First-principles data

rev-vdW-DF2//r²SCAN+rVV10 gives the reaction O-H* + Ni(dmap)2 → O-Ni(dmap)* + Hdmap (Ni(dmap)2 = bis(1-dimethylamino-2-propoxo)nickel) on a-SiO2 with an OH site density of 4.1 sites/nm² (1.45 nm² cell) (remark: r2SCAN+rVV10 missed its lab check on barriers; a spin crossing wasn't calculated; a structure isn't fully relaxed; an unconfirmed saddle; its electronic state is in doubt; one patch of a glass that a learned potential made; the path was followed in a higher electronic state; the slab has a lower form) an activation barrier relative to the adsorbed state of 0.53 eV and an ETS − E(separated reactants) of -1.31 eV. r²SCAN+rVV10 gives the reaction O-H* + Ru(PhEt)(Et-chd) → O-Ru(PhEt)(Et-chd·H)* (Ru(PhEt)(Et-chd) = (1-ethyl-1,4-cyclohexadiene)(ethylbenzene)ruthenium) on TiN(111) capped by 1 ML O in the next-layer N positions, with one in three O bearing H (0.93 nm² cell) (remark: this method missed its lab check on barriers; a higher saddle may lie on the way; crowded by its periodic images) an activation barrier relative to the adsorbed state of 1.73 eV.